Simulation summary

Crystal  System  Functional  Remark  Transition-state energy relative to that on the clean surface, both referenced to the gas phase [eV]
the reaction Ir(EtCp)(cod)* → Ir(cod)* + (EtCp)* on Ir(111) precovered with 1.2 (EtCp) per nm²  1.61 nm² cell, cod: 1,5-cyclooctadiene  optB88-vdW//rev-vdW-DF2  the same calculation in rev-vdW-DF2 missed its lab check on clean surfaces' barriers; the barrier may be too high, as the path starts above the reactants' lowest state; the saddle is mainly another motion than the bond's breaking; it binds differently on the clean surface; the clean surface's value is doubtful  0.26
reaction Ni(acac)2* → Ni(acac)* + acac* on Al/Ni-terminated NiAl(110) precovered with 1.8 acac per nm²  1.64 nm² cell, acac: acetylacetonate  r2SCAN+rVV10//rev-vdW-DF2  the same calculation in rev-vdW-DF2 missed its lab check on clean surfaces' barriers; DFT didn't follow the whole path; the clean surface's value is doubtful; it binds differently on the clean surface  0.97
reaction SiH2Cl2* → SiH2Cl* + Cl* on Si-terminated C54-TiSi2(111) precovered with 10.3 Cl per nm²  1.36 nm² of surface per periodic cell  RPBE//rev-vdW-DF2  the layer has a lower arrangement that the search missed; the surface itself rearranges; counts from the reactant's rearranged layer; may include a further rebuilding of the surface; only an estimate, as no saddle converged; it binds differently on the clean surface; the clean surface's value is doubtful  3.80
the reaction Cu(dmap)2* → Cu(CH3N(CH3)CH2CH(CH2)O)(dmap)* + H* on Al-terminated θ-CuAl2(001) precovered with 21.9 Cu per nm²  1.83 nm² cell, dmap: 1-dimethylamino-2-propoxide  rev-vdW-DF2  this method missed its lab check on clean surfaces' barriers; the layer has a lower arrangement that the search missed; the barrier may be far too high, as the path may not begin at the reactant's lowest pose; the surface itself rearranges; the layer rearranges into a lower form than its reference; the layer is metastable; it binds differently on the clean surface  0.74